Computed values

Crystal	Space group	System	Functional	Remark	Result
Pt$_{2}$PAsSe$_{6}$	Cm	-	MACE-MPA-0 (machine-learned potential)	doubtful: it includes the strain energy of another functional's geometry	formation energy per atom -0.16 eV atom⁻¹
Fe$_{4}$Ni$_{3}$ intermetallic	Immm	-3.6% biaxial strain in (001), no Poisson relaxation	PBEsol	-	density of states N(E) averaged over approximately E$_{F}$ ± 0.2 eV 0.874 states/eV per atom; electron spin polarization in an energy window around E$_{F}$ -4.00 %; maximum local spin moment 2.346 Bohr magnetons; strain energy 49.35 meV atom⁻¹; average in-plane stress (tensile positive) -21.39 GPa